According to r²SCAN+rVV10//rev-vdW-DF2, CH3OH* → CH3* + OH* on Ru(10-15) precovered with 8.9 O atoms/nm² (1.35 nm² of surface per periodic cell) (remark: the same calculation in rev-vdW-DF2 missed its lab check on clean surfaces' barriers; the search may have missed a lower arrangement of the layer) has a reaction barrier measured from the adsorbed reactant of 1.95 eV, a TS energy vs. gas-phase reactant of 0.64 eV and a transition-state destabilisation relative to the clean surface, both energies referenced to the gas (positive = less stable) of 0.60 eV.

At the RPBE//rev-vdW-DF2 level, the reaction Rh(EtCp)(cod)* → Rh(cyclo[C(CHCH3)CHCHCHCH])(cod)* + H* on Rh(111) precovered with 5.7 NH per nm² (1.57 nm² cell, cod: 1,5-cyclooctadiene) (remark: the reactant is unbound in this method, so this means little) shows a reaction barrier measured from the adsorbed reactant of 2.23 eV.

At the RPBE//rev-vdW-DF2 level, the reaction tmm* → CH2C(CH)CH2* + H* on Al-terminated Ni2Al3(10-11) (tmm: trimethylenemethane) shows a reaction barrier measured from the adsorbed reactant of 2.03 eV.

According to optB88-vdW//rev-vdW-DF2, the surface reaction CH3OH_ads → CH3O_ads + H_ads on Mo(110) with 8.0 × 10¹⁴ cm⁻² of preadsorbed O (1.12 nm² of surface per periodic cell) (remark: the same calculation in rev-vdW-DF2 missed its lab check on clean surfaces' barriers) has a reaction barrier measured from the adsorbed reactant of 0.70 eV, an Ea,rev (from separately adsorbed products) of 1.91 eV and a transition-state destabilisation relative to the clean surface, both energies referenced to the gas (positive = less stable) of 0.30 eV.

According to r²SCAN+rVV10//rev-vdW-DF2, the reaction Ru(chd)(CO)3* → Ru(CO)3* + chd* on Al-terminated RuAl(100) precovered with 1.2 chd per nm² (1.61 nm² cell, chd: 1,3-cyclohexadiene) (remark: the same calculation in rev-vdW-DF2 missed its lab check on clean surfaces' barriers; a lower path may have been missed; DFT didn't follow the whole path) has a reaction barrier measured from the adsorbed reactant of 0.71 eV.

At the r²SCAN+rVV10//rev-vdW-DF2 level, SiH4* dissociation into SiH3* and H* on the Si-terminated (112) surface of tetragonal WSi2 with 8.0 preadsorbed Cl atoms per nm² (1.24 nm² of surface per periodic cell) (remark: the same calculation in rev-vdW-DF2 missed its lab check on clean surfaces' barriers; the surface itself rearranges; the layer rearranges into a lower form than its reference; the layer has a lower arrangement that the search missed; counts from the reactant's rearranged layer; may include a further rebuilding of the surface) shows a reaction barrier measured from the adsorbed reactant of 1.65 eV.

According to RPBE//rev-vdW-DF2, the elementary reaction SiH3SiH* → SiH3* + SiH* on the Sc–Si termination of ScSi(010) (indices for a cell with c < a < b) (remark: the saddle has no imaginary mode on a rigid slab) has a reaction barrier measured from the adsorbed reactant of 0.37 eV.

According to rev-vdW-DF2, the surface reaction PFO_ads → PF_ads + O_ads on single-crystal Co(0001) (remark: this method missed its lab check) has a reaction barrier measured from the adsorbed reactant of 0.71 eV.

According to r²SCAN+rVV10//rev-vdW-DF2, the elementary step CHCOH* → CCOH* + H* on the Al/Cu-terminated η2-CuAl(001) surface, with cell axes ordered b < c < a (remark: the same calculation in rev-vdW-DF2 missed its lab check) has a reaction barrier measured from the adsorbed reactant of 1.40 eV and a TS energy vs. gas-phase reactant of -1.25 eV.

At the r²SCAN+rVV10//rev-vdW-DF2 level, the reaction Zr(MeCp)(CH3)* → Zr(MeCp)* + CH3* on Si-terminated ZrSi2(021) (axes c < a < b) (remark: the same calculation in rev-vdW-DF2 missed its lab check) shows a reaction barrier measured from the adsorbed reactant of 0.22 eV.

At the RPBE//rev-vdW-DF2 level, the reaction Mo((CH3)3CN)2(N(CH3)2)2* → Mo((CH3)3CN)2(CH3NCH2)(N(CH3)2)* + H* on Si-terminated tetragonal MoSi2(112) precovered with 4.8 H per nm² (1.65 nm² of surface per periodic cell) (remark: the barrier may be far too high, as the path may not begin at the reactant's lowest pose; the surface itself rearranges; the layer rearranges into a higher form than its reference, and a lower one may exist; the reactant is unbound in this method, so this means little) shows a reaction barrier measured from the adsorbed reactant of 1.88 eV.

According to r²SCAN+rVV10//rev-vdW-DF2, splitting of Hf(HI)(NH)I3* into Hf(NH)I3* + HI* on the mixed hafnium/nitrogen-terminated HfN(100) surface (remark: the same calculation in rev-vdW-DF2 missed its lab check; freeing the products takes more than this barrier; a reactant or product has no intact minimum) has a reaction barrier measured from the adsorbed reactant of 0.23 eV.

At the optB88-vdW//rev-vdW-DF2 level, the reaction Al(CH3CH(CH2)CH3)3* → Al(CH3CH(CH2)CH3)2* + CH3CH(CH2)CH3* on Al-terminated θ-CuAl2(001) precovered with 1.6 dmap per nm² (1.83 nm² cell, dmap: 1-dimethylamino-2-propoxide) (remark: the same calculation in rev-vdW-DF2 missed its lab check on clean surfaces' barriers; the layer rearranges into a higher form than its reference, and a lower one may exist; an adsorbed state may be short-lived; it may split as it lands; the surface itself rearranges) shows a reaction barrier measured from the adsorbed reactant of 0.47 eV.

According to r²SCAN+rVV10//rev-vdW-DF2, breakdown of W(CH2)(CH3)5 already adsorbed on tungsten (110) into W(CH3)5* and CH2* (remark: the same calculation in rev-vdW-DF2 missed its lab check) has a reaction barrier measured from the adsorbed reactant of 0.09 eV.

According to rev-vdW-DF2, the reaction CH3CHCH* → CH3CCH* + H* on Si-terminated Mo5Si3(110) (remark: this method missed its lab check) has a reaction barrier measured from the adsorbed reactant of 0.62 eV.

At the r²SCAN+rVV10//rev-vdW-DF2 level, the reaction HCOOH* → HCO* + OH* on Ir(211) precovered with 1.6 hfac per nm² (1.82 nm² cell, hfac: hexafluoroacetylacetonate) (remark: the same calculation in rev-vdW-DF2 missed its lab check on clean surfaces' barriers; the barrier may be too high, as the path starts above the reactants' lowest state) shows a reaction barrier measured from the adsorbed reactant of 0.95 eV and an Ea,rev (from separately adsorbed products) of 1.57 eV.

According to RPBE//rev-vdW-DF2, the reaction Ti(N(CH3)2)3(Cp)* → Ti(CH3NCH2)(N(CH3)2)2(Cp)* + H* on Si-terminated C54-TiSi2(111) precovered with 8.8 Si per nm² (1.82 nm² of surface per periodic cell) (remark: the barrier may be too high, as the path starts above the reactants' lowest state; the search may have missed a lower arrangement of the layer; the reactant is unbound in this method, so this means little) has a reaction barrier measured from the adsorbed reactant of 0.88 eV.

At the optB88-vdW//rev-vdW-DF2 level, the dissociation of adsorbed SiF2CH3 into adsorbed SiFCH3 and F on the Si/Ti-terminated Ti5Si3(0001) surface (remark: the same calculation in rev-vdW-DF2 missed its lab check; the program warned about an electronic state) shows a reaction barrier measured from the adsorbed reactant of 1.16 eV.

According to optB88-vdW//rev-vdW-DF2, the dissociation of adsorbed SiH2N(CH3)2 into adsorbed SiHN(CH3)2 and H on the Co/Si-terminated CoSi2(110) surface (remark: the same calculation in rev-vdW-DF2 missed its lab check) has a reaction barrier measured from the adsorbed reactant of 0.15 eV.

At the r²SCAN+rVV10//rev-vdW-DF2 level, the reaction CH3OH* → CH3O* + H* on Al-terminated D023-ZrAl3(110) (remark: the same calculation in rev-vdW-DF2 missed its lab check) shows a reaction barrier measured from the adsorbed reactant of 0.51 eV and a TS energy vs. gas-phase reactant of -0.36 eV.

At the rev-vdW-DF2 level, the elementary step SiH2Cl2(ads) → SiHCl2(ads) + H(ads) on PF3-precovered (2.9 nm⁻²) δ-Ni2Si(100) with Ni termination, indexed in the b < a < c setting (1.05 nm² of surface per periodic cell) (remark: this method missed its lab check on clean surfaces' barriers; the layer rearranges into a higher form than its reference, and a lower one may exist; it may split as it lands) shows a reaction barrier measured from the adsorbed reactant of 0.04 eV.

At the rev-vdW-DF2 level, the decomposition of HN(CH3)2* into N(CH3)2* and H* over Ni/Si-terminated NiSi(010) (lattice constants ordered b < a < c) (remark: this method missed its lab check) shows a reaction barrier measured from the adsorbed reactant of 0.60 eV and a TS energy vs. gas-phase reactant of -0.85 eV.

At the optB88-vdW//rev-vdW-DF2 level, the reaction CHCCHCC* → CCCHCC* + H* on Al/Co-terminated CoAl(110) precovered with 14.3 Al per nm² (0.91 nm² cell) (remark: the same calculation in rev-vdW-DF2 missed its lab check on clean surfaces' barriers; the surface itself rearranges) shows a reaction barrier measured from the adsorbed reactant of 1.69 eV, an Ea,rev (from separately adsorbed products) of 1.61 eV and a transition-state destabilisation relative to the clean surface, both energies referenced to the gas (positive = less stable) of 1.63 eV.

According to RPBE//rev-vdW-DF2, the reaction SiH2I2* → SiH2I* + I* on Si-terminated NbSi2(10-12) precovered with 13.7 Si per nm² (1.53 nm² cell) (remark: the layer has a lower arrangement that the search missed; the reactant is unbound in this method, so this means little) has a reaction barrier measured from the adsorbed reactant of 0.43 eV.